Simulation summary

* YZrSn (I4/mmm, tetragonal): DFT-PBEsol net magnetic moment μ 0.00 Bohr magnetons per atom